near-interface Si dangling bond with three Si back-bonds at Al2O3/Si(001), 0.5 Å into the Si from interface 2, the lower (001) face of Si against Al2O3, total charge 0, reaction: among the atoms of Si-Cl + H2O, a step that breaks Si-Cl, Al-O and O-H and forms Si-O, Al-Cl and O-H
functional: r2SCAN+rVV10
remark: one path at one site in one model; a more direct path may be much lower; not checked against measurements
energy of the transition state relative to the neutral passivated site alone and H2O in the gas: 0.37 eV